DFT results

Within PBEsol, HfTi$_2$ZrO$_8$ (No. 44) is found to have a lowest optical phonon at the zone centre (negative if imaginary) of 56.93 cm⁻¹.

Within PBEsol, BaZnGe$_3$ (No. 107) is found to have a lowest optical phonon at the zone centre (negative if imaginary) of 84.77 cm⁻¹, a resistivity from phonons at 300 K (in the basal plane) of 11.70 μΩ cm, a resistivity from phonons at 300 K (along c) of 113.8 μΩ cm, an electron-phonon coupling constant λ of 0.512 and an electrons' mean free path at 300 K of 8.455 nm.